When the Bi(Cd) defect in Cd2Sn2PSb3 in C2, monoclinic (with 12.5% bismuth) is calculated with DFT (r2SCAN), the lattice constant a is 14.06 angstrom, the unit-cell parameter b is 6.515 angstrom, the c lattice constant is 6.417 angstrom, the ⟨dNN⟩ (dopant site, 4-fold coordination) is 2.988 angstrom and the volume change per atom is 2.361 %.
When an ultrathin sheet of ZrPt2Se4Te2 in Cm, monoclinic (layer count 1) is calculated with rVV10, the energy of cleavage is 0.47 J/m^2.
When the Cu(Pt) defect in fluorite-type PtSn2 (with 12.5% copper) is calculated with hybrid DFT (HSE06), the density of states N(E) averaged over approximately EF ± 0.4 eV is 0.277 states/eV per atom.
When AuCu2 in P6_3/mmc, hexagonal is calculated with BEEF-vdW, the density of states N(E) averaged over approximately EF ± 0.4 eV is 0.304 states/eV per atom.
When MoIr2Co in I4/mmm, tetragonal is calculated with DFT (PBEsol), the bulk elastic modulus is 315 GPa.
We ran DFT (r2SCAN) on the (110) surface of TiAgCuAl in P4mm (6.0 Å film) and found that its density of states N(E) averaged over approximately EF ± 0.2 eV is 0.836 states/eV per atom.
When the Ni(Cu) defect (next to 6 Al and 6 Cu) in Ag2Cu2Al3 in R3m, rhombohedral (substitution level 1/8) is calculated with DFT (r2SCAN), the lattice constant a is 2.828 angstrom, the c lattice constant is 44.97 angstrom, the ⟨dNN⟩ (dopant site, 12-fold coordination) is 2.676 angstrom and the volume change per atom is -0.701 %.
We ran HISS on the (10-10) BaRh2In surface in P6_3/mmc, hexagonal (thickness t = 12.0 Å) (remark: doubtful) and found that its WF is 2.85 eV.
We ran rMS-RPBEl on the Pd(Rh) defect (site 1 of 2) in RhAl2 in P-62m, hexagonal (with 16.7% palladium) and found that its density of states N(E) averaged over approximately EF ± 0.4 eV is 0.284 states/eV per atom.
When Y3IrCuNiAl3 in P-6, hexagonal is calculated with SevenNet-0 (machine-learned potential), the bulk elastic modulus is 91 GPa.
When MgAg2SnSe4 in I-42m, tetragonal is calculated with hybrid DFT (HSE06), the theoretical largest gap near EF is 1.095 eV and the theoretical HOMO-LUMO gap is 1.095 eV.
We ran hybrid DFT (HSE06) on the Cr(Mn) defect in LiCu3MnSe4 in P-43m, cubic (substitution level 1/4) and found that its M_tot per cell is 11 Bohr magnetons and its maximum site-projected spin moment is 4.092 Bohr magnetons.
When the Al(Pt) defect in Y2Pt in Pnma, orthorhombic (substitution level 1/8) is calculated with vdW-DF3-opt1, the density of states N(E) averaged over approximately EF ± 0.4 eV is 0.940 states/eV per atom.
When the neutral V(Ba) defect (next to 2 S, 3 Se and 1 Te) in Ba6SSe3Te2 in C2/m, monoclinic (vs. pure elements, 36 atoms/cell) is calculated with r2SCAN+D3(BJ) (remark: doubtful: it includes the strain energy of another functional's geometry), the formation enthalpy is 7.29 eV.
When the Al(Ga) defect (3-fold site) in MoGa3 in P4_2/mnm, tetragonal (substitution level 1/24) is calculated with DFT (r2SCAN), the energy of substitution is 0.05 eV.
When the Zn(Ni) defect in Ca4Ni in R-3m, rhombohedral (substitution level 1/7) is calculated with SevenNet-0 (machine-learned potential), the energy of substitution is 0.17 eV.
We ran LDA+SOC on PdAuSb2 in P-3m1, trigonal and found that its lowest Γ-point phonon frequency excluding acoustic modes (imaginary reported as negative) is 63.82 cm-1.
We ran HSE06+D3 on a sheet of In2Po5 in C2/m (2 layers) and found that its theoretical minimum direct band gap is 1.409 eV.
We ran DFT (r2SCAN) on the (0001) NiGeO3 surface in R-3, rhombohedral (thickness t = 13.6 Å) and found that its γ_surf is 1.00 J/m^2.
When a sheet of Pb5SnSe6 in Amm2 (2 layers) is calculated with rev-vdW-DF2, the theoretical minimum direct band gap is 0.908 eV.
When PdPt7Te12 in Pm, monoclinic is calculated with DFT (PBEsol), the density of states N(E) averaged over approximately EF ± 0.4 eV is 0.348 states/eV per atom and the mixing energy relative to Pt2Te3 and Pd2Te3 in the R-3m structure is 4.542 meV per atom.
When the (100) Ti2Pt surface in I4/mmm, tetragonal (thickness t = 9.4 Å) is calculated with hybrid DFT (HSE06), the density of states N(E) averaged over approximately EF ± 0.2 eV is 0.462 states/eV per atom.
When the (100) Sb4Se3Te3 surface in Immm, orthorhombic (thickness t = 8.5 Å) is calculated with DFT (PBEsol) (remark: doubtful), the density of states N(E) averaged over approximately EF ± 0.2 eV is 0.347 states/eV per atom.
We ran MACE-MPA-0 (machine-learned potential) on the Ag(Rh) defect in HfZrMoRh in P4mm, tetragonal (substitution level 1/8) and found that its energy of substitution is 1.62 eV.
When the (100) ScIrGa surface in Pnma, orthorhombic (thickness t = 12.6 Å) is calculated with DFT-LDA (remark: doubtful: it includes the strain energy of another functional's geometry), the γ_surf is 1.90 J/m^2.
We ran hybrid DFT (HSE06) on the neutral V(O) defect in RbGeO6I in P312, trigonal (supercell size: 27 atoms) and found that its theoretical largest gap near EF is 3.652 eV and its theoretical HOMO-LUMO gap is 3.652 eV.
We ran DFT (PBEsol) on Ti3IrO in Cmcm, orthorhombic and found that its formation enthalpy is -1.54 eV per atom.
When the (100) Ba2O surface in P4/nmm, tetragonal (thickness t = 7.6 Å) is calculated with DFT (r2SCAN), the γ_surf is 0.32 J/m^2.
We ran M11-L on Ga3Al2N2SbP2 in Cm and found that its density of states N(E) averaged over approximately EF ± 0.4 eV is 0.086 states/eV per atom.
When a neutral N vacancy (site 3 of 4) in HfTi5N6 in P4/mmm (48-atom cell, from the pure elements) is calculated with r2SCAN+SOC (remark: doubtful: it includes the strain energy of another functional's geometry), the formation enthalpy is 3.09 eV.
We ran DFT (r2SCAN) on Ba8Cu5AuZn2 in Fmm2, orthorhombic (remark: doubtful: it relaxed to a cell whose proportions differ from the given one's by over 8%) and found that its atomic volume is 34.7 Å³/atom.
When the neutral V(Te) defect in TaMoSe3Te in Pmm2, orthorhombic (supercell size: 24 atoms) is calculated with rVV10 (remark: doubtful: the cells may differ in a second way, such as a distortion that only some of them made, so their differences needn't come from the stated change), the density of states N(E) averaged over approximately EF ± 0.4 eV is 0.537 states/eV per atom.